Calculated properties

With transition-state theory on optB88-vdW//r2SCAN+rVV10 (no better than guessing on published processes), we obtain for the initial uptake of HfCl4 after the inhibitor trimethoxy(propyl)silane (100 Pa; a layer with a one-molecule gap in each cell wherever it stays) on TiN(111) with a full O layer on the sites of the next N layer and one third of the O terminated by H, versus amorphous SiO2 (4.1 OH/nm²) (precursor supplied at 10 Pa) (remark: r2SCAN+rVV10 missed its lab check on sticking probabilities; first steps on ideal surfaces, not a film's selectivity; one patch of a glass that a learned potential made; the slab has a lower form; this approach missed its lab check on selectivity) a log₁₀(r(oxidised TiN)/r(SiO2)), T = 150 °C of 0.0, a log₁₀(r(oxidised TiN)/r(SiO2)), T = 250 °C of 0.0 and a log₁₀(r(oxidised TiN)/r(SiO2)), T = 350 °C of 0.0.